DFT results

HSE06 hybrid DFT run on BiSbTe3 (No. 10), Cu atom occupying a Sb lattice site, ordered alloy finished: d_NN(Cu–Te) at q = -2 = 2.56 Å, copper displacement from the lattice site in the -2 charge state = 1.23 Å